YHf3N4 (P63/mmc, No. 194) by DFT-r2SCAN => crystal density 11.57 g/cm3, decomposition energy ΔEd (compound minus competing phases) 39 meV per atom, cohesive energy Ec 7.25 eV/atom, electronic DOS g(EF) 0.28 per eV per atom
Nb8Fe(131) surface (Fmmm, No. 69) by r²SCAN+rVV10 => surface formation energy 2.75 J/m2
Sc4In2O9 (P-3c1) by DFT-r2SCAN => incompressibility 185 GPa
CdZn3Se4 (I-42m), temperature: 300 by Boltzmann equation in PET-MAD, on a structure that the potential relaxed and DFT didn't => mean phonon thermal conductivity κph at 300 K from the Peierls-Boltzmann equation with a learned interatomic potential 8.51 W m⁻¹ K⁻¹, MLIP-BTE lattice thermal conductivity κL in the best-conducting direction at 300 K 8.79 W m⁻¹ K⁻¹, lowest directional lattice thermal conductivity at 300 K from the Boltzmann transport equation with a machine-learning interatomic potential 7.95 W m⁻¹ K⁻¹, ratio of κL along the most conductive direction to that along the least conductive at 300 K (Boltzmann transport, ML interatomic potential) 1.11, isotropic average of κl at 300 K in the absence of isotopic disorder (MLFF-based Boltzmann transport calculation) 8.77 W m⁻¹ K⁻¹, average fractional linewidth Γ/ω at T = 300 K from the phonon BTE with an ML potential 1.23 %
Ga2Al4O9 (P-3c1, No. 165), temperature: 300, grain: 1 by DFT-r2SCAN => largest eigenvalue of κ_lat (r2SCAN, phonon BTE, T = 300 K) 17.59 W m⁻¹ K⁻¹, isotope-pure κph at T = 300 K, averaged over directions (BTE, r2SCAN) 15.75 W m⁻¹ K⁻¹, Γ_4ph/Γ_total of heat-carrying phonons at 300 K (r2SCAN, BTE) 3.3 %, MFP below which phonons contribute 50% of κ_lat at 300 K (r²SCAN, BTE) 80.9 nm, r2SCAN-BTE κl ∥ a at 300 K 14.53 W m⁻¹ K⁻¹, b-axis lattice thermal conductivity at 300 K from the Boltzmann transport equation with r2SCAN 14.53 W m⁻¹ K⁻¹
Rb2Cd3In (Pmma, No. 51) by DFT-r2SCAN => shear modulus 9 GPa, tensile modulus 23 GPa
Cr2C (P-31m, No. 162) by DFT-r2SCAN => CIELAB chroma C*ab 1, CIELAB L* 80, a* 0.00, CIELAB b* 1, α_sol (flat surface) 42 %, luminous transmittance in daylight (10 nm film) 16 %
SrB6 (Pm-3m, No. 221) by DFT-r2SCAN => E_form -0.53 eV/atom; vs experimental value: formation enthalpy = -0.312 eV/atom (298 K)